compound, symmetry, system, functional, remark, magnetic moment [μ_B/atom], expt.
Co5 Ir1, No. 38, (100)-plane biaxial strain: -2%, GGA-PBE, -, 1.36, -
Mn1 Nb1 Zr1, No. 74, -, GGA-PBEsol, -, 0.05, -
VNbO4, Cmmm, -1% biaxial strain in the (100) plane, AM05, -, 0.30, -
γ-HFeO2, No. 63, pressurized to 10 GPa, LAK, not the ground state, 1.25, -
Co2 Mo1 Ni1, No. 25, -, GGA-PBEsol, -, 0.51, -
Li4NiF7, F-43m, -, r²SCAN, -, 0.20, -
Ho2O2Te (holmium oxide telluride), No. 164, -, GGA-PBE, -, 1.53, -
Sb2 Sr1 V1, No. 139, (110)-plane biaxial strain: +1%, GGA-PBEsol, -, 0.00, -
Bi1 Cl12 Cs4 V1, No. 166, -, r²SCAN, -, 0.03, -
Co1 Ni2 Pt1, No. 10, lattice parameters set to CoNi2Cu values, r²SCAN, -, 0.87, -
B2 Co1 Fe2 Ni1, No. 28, -, GGA-PBEsol, -, 0.71, -
Nb2 O8 Ru1 V1, No. 71, (001)-plane biaxial strain: +2%, GGA-PBEsol, doubtful, 0.05, -
Mo2 Nb1 Re1 S8, No. 187, -, revPBE, -, 0.03, -
Nb1 Ni1 Si1, No. 216, lattice parameters set to MoNiSi values, DFT-LDA, -, 0.00, -
C2 Mn6 Pt1 Ru1, No. 123, -, GGA-PBE, doubtful, 0.78, -
Al1 La2 Ni1 O6, No. 123, (001)-plane biaxial strain: -0.5%, r²SCAN, -, 0.05, -
CsCl-type VFe, -, -, r²SCAN, doubtful, 0.39, "saturation moment per atom = 0.49 μB (CuZn type, 0 K, ordered state)"
Ba3 Fe1 O7 V1, No. 107, -, PBE+U, -, 0.00, -
Ni1 Ru1, No. 156, -, GGA-PBE, -, 0.07, -
CdCuF4, P4/mmm, -, LDA+U, not the ground state, 0.00, -
fcc elemental iron, No. 225, -, GGA-PBE, not the ground state, 1.01, "Fe (fcc, Fm-3m): saturation moment per atom = 2.5 μB (film, metastable fcc, epitaxial, high-spin, lattice constant 3.65 A)"
Ag1 Li3 Nd2, No. 166, +1% axial strain in the [0001] direction, GGA-PBEsol, -, 1.46, -
Ba2ScCoO5, Imma, -, PBE+U, -, 0.00, -
Co1 O2 Zn1, No. 8, (001)-plane biaxial strain: -2.25%, PBE+U, -, 0.00, -